First-principles data

HSE06+MBD-FI (on r²SCAN+D4's structures, with its gain from restacking) run on orthorhombic PS (Pbcn), scheme: MBD-FI, parts: layers finished: HSE06+MBD-FI exfoliation energy = 14.1 meV/Å^2